compound, symmetry, functional, remark, highest optical phonon frequency at Γ [cm-1]
SrThBr6, C2/m, r²SCAN+D3(BJ), without LO-TO splitting, 190